Cu-Sn compound Cu3Sn [Cmcm, #63] | r2SCAN meta-GGA | DOS at EF with SOC: 0.23 per eV per atom
ZnCoO3 (zinc cobalt oxide) [P-1, #2] | r2SCAN+U | E_form: -1.21 eV/atom
BaPt2Ga5 [Immm] | r2SCAN meta-GGA | resistivity × MFP, worst axis: 25.5 ×10⁻¹⁶ Ω m²
La3Y3MgS8 (lanthanum yttrium magnesium sulfide) [R-3m, #166] | r2SCAN meta-GGA | real permittivity ε′ at 633 nm: 0.30 | ε″(633 nm): 1.9